{"formula": "Si3Ge (P-4m2) with Bi on 2.08% of the Si sites (7.5×10²⁰ cm⁻³)", "case": "ordered alloy, periodic array of neutral dopants, site beside 2 Si and 2 Ge, at the undoped r2SCAN lattice, site symmetry mm2, no spin-orbit coupling", "xc": "DFT-r2SCAN", "remark": "not checked against measurements; another form is close in energy, and other methods may prefer it", "doped-to-undoped band velocity ratio at the Fermi surface, corrected for supercell band folding": 0.99, "unfolded-band spectral weight at k_F [%]": 87, "projection of the band onto Bi atoms at the Fermi surface [%]": 6.7, "fraction of the band on the replaced host atom prior to doping, at the Fermi surface [%]": 1.5}
{"formula": "bare tetragonal W2N(001), of the β-Mo2N type", "case": "reaction aniline → NHPh* + H* (by N-H scission, on the surface's metal atoms), 1.46 nm² of surface per supercell", "xc": "RPBE//r2SCAN+rVV10", "remark": "r2SCAN+rVV10 missed its lab check on barriers; its electronic state is in doubt; the slab has a lower form", "transition-state energy relative to the adsorbed state [eV]": 1.20, "TS energy relative to separated reactants [eV]": -0.08}
{"formula": "monoclinic ZrO2", "sg": "P21/c, monoclinic", "case": "carbon in an interstitial position, charge +3, spin 1/2, about C1 symmetry, nucleus: O with 1 C at 1.35 Å and 3 Zr at 2.21 to 2.35 Å, 1.35 Å from the atom with the most spin", "xc": "DFT-HSE06", "remark": "this charge is never the stable one", "smallest-magnitude principal value of the ¹⁷O hyperfine tensor [MHz]": -16.7, "¹⁷O A-tensor eigenvalue of intermediate magnitude [MHz]": -17.8, "principal component of A(¹⁷O) with the largest absolute value [MHz]": -72.0, "A_iso^core(¹⁷O) [MHz]": 13.0}
{"formula": "surface reaction OSiO* → SiO* + O* on the Si-terminated MnP-type RhSi(011) surface (axes b < a < c)", "xc": "harmonic transition-state theory on rev-vdW-DF2", "remark": "this method missed its lab check on barriers", "base-10 logarithm of the forward reaction rate constant in s⁻¹ at 200 °C": -0.2, "base-10 logarithm of the forward reaction rate constant in s⁻¹ at 300 °C": 2.2, "base-10 logarithm of the forward reaction rate constant in s⁻¹ at 400 °C": 3.8, "log10 of the backward rate constant in site⁻¹ s⁻¹ at 300 °C and unit coverages": 12.2}
{"formula": "Al3Sc", "sg": "Pm-3m, cubic", "case": "randomly located hydrogen interstitial defects (H_i), 12.0 for every 100 lattice sites, starting position chosen with an ML potential", "xc": "r2SCAN on PBEsol geometries", "remark": "the interstitials may not be on their most stable site", "Fermi-level DOS per atom [states/(eV atom)]": 0.31}
{"formula": "a-InGaZnO (In:Ga:Zn = 2:2:1) with one O atom replaced by Cl", "case": "former O site (4 × In, originally 2.21, 2.23, 2.29, 2.44 Å), E_F at CB edge, vs. 1/2 Cl2 and 1/2 O2", "xc": "HISS", "remark": "a learned potential made the glass; not checked against measurements; one site in one model", "formation energy in charge state +1 [eV]": 1.45, "formation energy in charge state -1 [eV]": 2.15}
{"formula": "amorphous Al2O3 surface bearing 7.2 OH groups per nm²", "case": "reaction O-H* + MoO2Cl2 → O-MoO2Cl* + HCl at a full inhibitor layer of CF3C2H4SH (bound by CF3C2H4SH + OH* → C3H4SF3* + H2O; 2.7 per nm²), 1.11 nm² of surface per supercell", "xc": "r2SCAN+rVV10", "remark": "an unconfirmed saddle; one patch of a glass that a learned potential made; the slab has a lower form", "partial charge of the reacting O atom at the transition state from Bader analysis [e]": -1.41, "partial charge of the reacting H atom at the transition state from Bader analysis [e]": 0.43, "partial charge of the reacting Mo atom at the transition state from Bader analysis [e]": 2.53, "partial charge of the reacting Cl atom at the transition state from Bader analysis [e]": -0.45}
{"formula": "amorphous In-Ga-Zn-O (In:Ga:Zn = 5:1:3)", "case": "O atom (bonded to 1 Ga and 2 Zn; 3.69 Å from the defect) at interstitial H (charge +1; as a hydroxyl; nearest metals Zn at 2.4 Å, In at 2.5 Å, In at 2.8 Å, In at 3.0 Å and In at 3.1 Å)", "xc": "DFT-r2SCAN", "remark": "not checked against measurements; a learned potential made the glass; without the cell's charged background, about 0.2 eV higher per unit of positive charge; with the core hole its sign may differ", "initial-state O 1s core-level binding energy shift relative to the O average in the defect-free film [eV]": -0.26, "O 1s BE shift (initial state only, same atom, defective minus pristine) [eV]": 0.37}
{"formula": "intermediate of the gas-phase reaction Hf(MeCp)2(CH3)2 + HOSiH2OSiH2OH → Hf(OSiH2OSiH2OH)(MeCp)(CH3)2 + MeCpH", "case": "singlet, whose only reacting bonds are the old H-O and the new Hf-O and the new H-C; path: direct proton transfer from the second OH; second reactant: a molecular model of a pair of neighbouring silanols; surface modeled: silica; MeCpH: 1-methylcyclopentadiene", "xc": "PBE0-D3(BJ)//ωB97X-D3(BJ)", "remark": "not checked against measurements", "H(298 K) − ΣH(free reactants, 298 K) [kJ mol⁻¹]": -51.6}
{"formula": "Si-substituted rutile TiO2 (1 Si_Ti per 8-f.u. cell)", "case": "(110) film clamped to the lattice of RuO2, space group P1, the ideal rutile cell's axes a ≤ b, single domain at 0 K and fixed strain", "xc": "DFT-PBEsol", "remark": "the same calculation in r2SCAN+rVV10 missed its lab check; a very soft mode makes the permittivity uncertain normal to the film; for one orientation of the dopants; the cell is polar, so this may be a frozen ferroelectric's response; undoped rutile TiO2 comes out much too soft", "mean static relative permittivity": 171, "total (electronic + ionic) out-of-plane dielectric constant": 96.2, "static dielectric constant ε_0 in the a direction": 111, "static dielectric constant along b": 151, "static dielectric constant along c": 252}
{"formula": "InGaZnO4 in a low-density amorphous state at 4.75 g/cm³", "case": "In atom (bonded to 5 O; 2.72 Å from the defect) at interstitial H (charge +1; as a hydroxyl; nearest metals In at 2.7 Å, In at 2.8 Å, Zn at 2.9 Å, In at 3.2 Å and In at 3.6 Å)", "xc": "DFT-r2SCAN", "remark": "such values missed their lab check, which had only other elements; a learned potential made the glass; includes a lasting rearrangement of the glass; the sign means little, as η is near 1", "C_Q (e²qQ/h) of ¹¹⁵In [MHz]": 212, "electric field gradient asymmetry parameter": 0.95}
{"formula": "gaseous pyrrole", "case": "C atom (bonded to H, N and C; one of 2 alike), in the isolated-molecule limit", "xc": "HSE06 ΔSCF on r2SCAN+rVV10 geometries", "C 1s binding energy (referenced to the vacuum level, calibrated to one measured line) [eV]": 290.81, "C 1s core-level shift with respect to C bound to 4 H atoms in gaseous CH4 [eV]": -0.03}
{"formula": "elementary step Si3H8* + * → SiH3SiH2SiH2* + H* on CoSi2(111) with Si termination", "xc": "harmonic transition-state theory on r2SCAN+rVV10//rev-vdW-DF2", "remark": "the same calculation in rev-vdW-DF2 missed its lab check on barriers; an adsorbed state has a lower form, perhaps behind a barrier; the saddle is mainly another motion than the bond's breaking", "base-10 logarithm of the forward reaction rate constant in s⁻¹ at 200 °C": 10.5, "base-10 logarithm of the forward reaction rate constant in s⁻¹ at 300 °C": 10.9, "base-10 logarithm of the forward reaction rate constant in s⁻¹ at 400 °C": 11.1}
{"formula": "ferroelectric orthorhombic HfO2", "case": "sulfur in an interstitial position, in the lowest-energy configuration along its migration path", "xc": "DFT-r2SCAN", "remark": "a rival form or path lies close; not checked against measurements", "lowest principal elastic dipole moment at charge +2 and E_F = E_v (positive sign: defect expands the lattice) [eV]": 6.7, "P_2 (principal elastic dipole components ordered P_1 ≤ P_2 ≤ P_3, positive = expansive), q = +2, E_F = E_VBM [eV]": 18.4, "largest principal elastic dipole component, q = +2, Fermi level referenced to and set at the VBM (positive sign for lattice dilation) [eV]": 34.7}
{"formula": "F + Ni system (two neutral atoms in free space)", "case": "lowest-energy state found, zero impact parameter, as a function of c.m. collision energy", "xc": "scalar-relativistic LDA", "remark": "not checked against measurements", "distance of closest approach at 1000 eV [Å]": 0.3949, "distance of closest approach at 3000 eV [Å]": 0.2519}
{"formula": "SiO adsorbed on Si-terminated tetragonal MoSi2(112)", "xc": "optB88-vdW//rev-vdW-DF2", "remark": "the same calculation in rev-vdW-DF2 missed its lab check; the surface itself rearranges", "adsorption energy E_ads (negative = bound) [eV]": -2.32, "formation energy E_f with respect to gaseous H2O, SiH4 and H2 [eV]": -1.09}
{"formula": "Cu adatom on pseudomorphic 2 ML Ag/Mo(110)", "xc": "RPBE", "remark": "not checked against measurements; probably depends on the cell's size; the added element's arrangement is assumed", "adatom migration barrier for hopping in the most favourable direction [eV]": 0.162}
{"formula": "zinc-blende AlP", "case": "germanium dopant on a phosphorus site", "xc": "DD-RSH-CAM", "remark": "this method missed its lab check on levels", "full width at half maximum of the emission band at room temperature for electron capture at charge 0 [eV]": 0.38}
{"formula": "clean (111)-oriented platinum surface", "case": "one impact of a neutral 6.8 eV Xe atom, 30° off-normal incidence, aimed along a line 1.53 Å from one top-layer Pt atom and 1.72 Å from another, substrate temperature 0 K, depths relative to the highest substrate atom, negative above it", "xc": "r2SCAN molecular dynamics", "remark": "one trajectory, not a mean", "distance between the projectile and the closest atom at time 122.6 fs [Å]": 2.43, "distance between the projectile and the closest atom at time 158.6 fs [Å]": 2.59, "distance between the projectile and the closest atom at time 218.6 fs [Å]": 3.17, "distance between the projectile and the closest atom at time 248.6 fs [Å]": 3.56, "distance between the projectile and the closest atom at time 278.6 fs [Å]": 4.01, "distance between the projectile and the closest atom at time 338.6 fs [Å]": 4.57}
{"formula": "interstitial O2 in an amorphous In–Ga–Zn oxide with atomic ratio In:Ga:Zn = 1:1:4", "case": "charge 0, as a triplet O2 molecule, with O bonded to Zn at 2.48 Å, and O bonded to no metal", "xc": "DFT-r2SCAN", "remark": "a learned potential made the glass", "internuclear separation of the bonded O–O pair [Å]": 1.219, "highest harmonic wavenumber of the defect with the host atoms frozen [cm-1]": 1484, "mean QTAIM charge of those O atoms [e]": -0.08}
{"formula": "amorphous SiO2 surface bearing 4.1 OH groups per nm²", "case": "HfCl4 adsorbed on a full inhibitor layer of dichlorodimethylsilane (bound by SiMe2Cl2 + H* → SiC2H6Cl* + HCl; 2.8 per nm²), 1.45 nm² of surface per supercell", "xc": "transition-state theory on optB88-vdW//r2SCAN+rVV10", "remark": "not checked against measurements; one patch of a glass that a learned potential made; the slab has a lower form; with estimated vibrations", "log10 k_des (k_des in s⁻¹) for desorption of the intact molecule at 150 °C": 10.4, "log10 k_des (k_des in s⁻¹) for desorption of the intact molecule at 250 °C": 11.8, "log10 k_des (k_des in s⁻¹) for desorption of the intact molecule at 350 °C": 12.7}
{"formula": "rutile SnO2", "sg": "P42/mnm, tetragonal", "case": "copper in an interstitial position, in the lowest-energy configuration along its migration path", "xc": "DFT-r2SCAN", "remark": "not checked against measurements", "charge-state +2 relaxation volume, Fermi level pinned to the valence band edge [Å³]": 8.6, "Ω_rel for q = +2 with E_F at the conduction-band minimum [Å³]": 25.8}
{"formula": "gaseous Ge(dmamp)", "case": "name: (1-dimethylamino-2-methyl-2-propoxo)germanium", "xc": "r2SCAN-D4//ωB97X-D3(BJ)", "remark": "not checked against measurements", "vertical ionization potential [eV]": 5.47, "adiabatic ionisation energy [eV]": 5.24, "adiabatic electron affinity EA_ad (anion undergoes rearrangement) [eV]": 0.26, "vertical detachment energy of the rearranged anion [eV]": 1.04}
{"formula": "the reaction NH3* + O* → NH2* + OH* on Cu(111)", "xc": "optB88-vdW//rev-vdW-DF2", "remark": "the same calculation in rev-vdW-DF2 missed its lab check; a lower minimum lies just before the saddle", "activation barrier with respect to the separately adsorbed reactants [eV]": 0.50}
{"formula": "gaseous AlMe2(OEt)", "case": "name: ethoxodimethylaluminium", "xc": "binary-encounter-Bethe (BEB) theory on Hartree-Fock orbitals with an ωB97M-V threshold", "remark": "not checked against measurements", "total electron-impact ionization cross section at 70 eV [Å²]": 15.5, "total electron-impact ionization cross section at 100 eV [Å²]": 15.2, "total electron-impact ionization cross section at 200 eV [Å²]": 12.0, "total electron-impact ionization cross section at 500 eV [Å²]": 7.04, "total electron-impact ionization cross section at 1000 eV [Å²]": 4.26}
{"formula": "gaseous MoCl4I⁻", "case": "triplet, anion of: tetrachloroiodomolybdenum", "xc": "ωB97M-V//ωB97X-D3(BJ)", "remark": "the singlet is spin-contaminated, so the true gap is probably about twice this", "singlet–triplet electronic energy gap (E_S − E_T) [eV]": 0.36}
{"formula": "substitutional F on the O site in amorphous In-Ga-O (In:Ga = 3:1)", "case": "O site originally coordinated by two Ga (1.93, 1.93 Å) and one In (2.13 Å), Fermi level at the CBM, referenced to ½F2 and ½O2", "xc": "DFT-r2SCAN", "remark": "a learned potential made the glass; not checked against measurements; one site in one model; in a larger cell the conduction band may take its electrons", "formation energy in charge state -1 [eV]": 2.57}
{"formula": "HF/MgO(100) (11.4 molecules nm⁻² adsorbed on the clean surface)", "case": "periodic surface cell, 1.41 nm² in area", "xc": "r2SCAN+rVV10", "remark": "a rebuilt layer, which a real surface needn't reach; from a provisional projection", "mean ICOHP for F-Mg pairs where the added F binds to 3 Mg [eV]": -1.23, "average F–Mg ICOBI of added F atoms coordinated to 3 Mg": 0.10}
{"formula": "stack of two identically oriented WSe2 monolayers gliding from the AbA BcB to the AbA CaC arrangement", "case": "P_⊥ = 4 GPa, sites bottom → top, anions uppercase", "xc": "rev-vdW-DF2", "remark": "not checked against measurements; sensitive to the choice of valence shells", "sliding energy barrier [meV per unit cell]": 41.88, "interlayer slip barrier per unit interface area [meV/Å²]": 4.444, "maximum shear stress along the interlayer sliding path [MPa]": 1172}
{"formula": "oxygen interstitial (O_i) in amorphous In-Zn oxide with In:Zn = 1:5", "case": "at a site where it rests at charge 0 as a peroxide ion, with O bonded to In at 2.19 Å, Zn at 2.32 Å, and O bonded to Zn at 1.99 Å, Zn at 2.02 Å, In at 2.34 Å, Fermi level at the conduction band minimum, against ½O2", "xc": "HISS", "remark": "a learned potential made the glass; not checked against measurements, and a related check on crystals missed; a single hole may be bound too weakly; one site in one model", "formation energy in charge state -1 [eV]": -0.66}
{"formula": "adsorption structure of Si2H6 on unterminated cubic TaN(100), distorted", "case": "not dissociated, surface concentration 0.65E14 cm-2", "xc": "vdW-DF2", "remark": "distant slab atoms move, so it may depend on the cell's size; the thin slab distorts; the surface is metastable, as it has a lower form; at best metastable, as a reacted form is lower in r2SCAN+rVV10", "shortest bond from adsorbate H to surface Ta [Å]": 1.94}
{"formula": "elementary step MoOBr* + * → MoBr* + O* on Mo3Si(110) with Si termination", "xc": "harmonic transition-state theory on RPBE//rev-vdW-DF2", "base-10 logarithm of the forward reaction rate constant in s⁻¹ at 200 °C": 3.7, "base-10 logarithm of the forward reaction rate constant in s⁻¹ at 300 °C": 5.3, "base-10 logarithm of the forward reaction rate constant in s⁻¹ at 400 °C": 6.5, "log10 of the backward rate constant in site⁻¹ s⁻¹ at 300 °C and unit coverages": 7.8}